Computed values

V2Cl2FBr3, sheet; rVV10 (remark: doubtful: it includes the strain energy of another functional's geometry); mixing enthalpy ΔH_mix with respect to V2Cl3Br3 and V2F3Br3 in the same 2D structure -13.38 meV atom⁻¹